Formula & Space group & Case & Functional & Theoretical band gap [eV] & experimental value \\
\hline
CuAgCa4N2 & Amm2, no. 38 & - & HSE06 & 0.00 & - \\
Ni2PtCo3 & I41/amd, no. 141 & - & LDA+SOC & 0.00 & - \\
HfTa4Si3 & I4/mcm & (101) surface, 9.0 Å film & PBEsol & 0.00 & - \\
CdI2-type SiS2 & - & nanosheet, 3 layers & HSE06+D3 & 2.27 & - \\
Ga2Se3 & C2/m & sheet, 2 layers & HSE06+D3(BJ) & 2.07 & bulk Ga2Se3 (β, Cc): band gap = 2.04 eV (77 K, indirect, electroabsorption) \\
In3Sc2Ca(1 0 1) & P4/mmm, no. 123 & 13.6 Å film & HSE12s & 0.00 & - \\
NbZr4C4(0 0 1) & I4/m, no. 87 & 9.3 Å film & HSE12s & 0.00 & - \\
KICl2 & P63/mmc & (11-20) surface, 10.0 Å film & HSE06 & 3.29 & - \\
Au3Cu2Pd3 & Amm2, no. 38 & - & PBEsol & 0.00 & - \\
MnZnCr3AlSe8 & R3m & - & HSE12 & 1.55 & - \\
CuAu3(10-10) & R-3m, no. 166 & 8.2 Å film & PBEsol & 0.00 & bulk CuAu3 (ordered L1_2, Pm-3m): band gap = 0 eV (metallic, no gap) \\
InRh2La2(1 0 0) & P4/mbm, no. 127 & 7.6 Å film & HSE12 & 0.00 & - \\
WPt2Ni & I4/mmm & - & PBEsol & 0.00 & - \\
Pt3Yb(1 1 1) & Pm-3m, no. 221 & 4.7 Å film & HSE06 & 0.00 & - \\
Ga5PAs2Sb2(1 0 0) & I-4m2, no. 119 & 6.2 Å film & HSE06 & 0.46 & - \\
GaInS2Se(0 1 0) & Cm, no. 8 & 5.7 Å film & PBEsol & 1.68 & - \\